{"compound": "Hf3CN2", "space_group": "P-3m1", "method": "BLYP", "density of states within about 0.4 eV of the Fermi level [states/eV per atom]": 0.273}
{"compound": "trigonal Ge2SbGaTe5", "space_group": "P3m1", "system": "neutral Ge-on-Sb antisite, 36-atom host supercell", "method": "PBE", "density of states within about 0.4 eV of the Fermi level [states/eV per atom]": 0.333}
{"compound": "SnGe4", "space_group": "Cm", "system": "As substituting for Sn (site 2 of 2), 1 in 6", "method": "PBEsol", "density of states within about 0.4 eV of the Fermi level [states/eV per atom]": 0.136}
{"compound": "φ-AgIn2", "method": "PBEsol", "density of states within about 0.4 eV of the Fermi level [states/eV per atom]": 0.379}
{"compound": "cubic Y4In3Cu", "space_group": "Im-3m", "method": "LDA", "density of states within about 0.4 eV of the Fermi level [states/eV per atom]": 0.729, "energy of mixing from YCu and YIn in the Pm-3m structure [meV/atom]": 43.01}
{"compound": "cubic antiperovskite MgCNi3", "method": "PBE", "remark": "doubtful", "density of states within about 0.4 eV of the Fermi level [states/eV per atom]": 0.673}
{"compound": "hexagonal ordered NiAs0.5Sb0.5", "space_group": "P-6m2", "method": "r2SCAN", "density of states within about 0.4 eV of the Fermi level [states/eV per atom]": 0.488}
{"compound": "rhombohedral InAlNSb", "space_group": "R3m", "system": "O on the N site, 1-in-7 replacement", "method": "PBE", "remark": "doubtful", "density of states within about 0.4 eV of the Fermi level [states/eV per atom]": 0.273}
{"compound": "monoclinic TaW7N8", "space_group": "Pm", "method": "LDA", "density of states within about 0.4 eV of the Fermi level [states/eV per atom]": 0.468}
{"compound": "trigonal Ga6N5P", "space_group": "P3m1", "system": "Ge on the N site (site 2 of 5), 1-in-15 replacement", "method": "vdW-DF-C09", "density of states within about 0.4 eV of the Fermi level [states/eV per atom]": 0.095}
{"compound": "ScTaC2", "space_group": "R-3m", "system": "B substituting for C, 1 in 14", "method": "PBEsol", "density of states within about 0.4 eV of the Fermi level [states/eV per atom]": 0.194}
{"compound": "trigonal SnPtSSe3", "space_group": "P3m1", "system": "neutral Pt-on-Se antisite (site 3 of 3), 24-atom host supercell", "method": "r2SCAN", "density of states within about 0.4 eV of the Fermi level [states/eV per atom]": 0.105}